DFT results

## FeCoSi$_{2}$ (P2$_{1}$/m, no. 11)
r²SCAN results
E$_{f}$: -0.3 eV atom⁻¹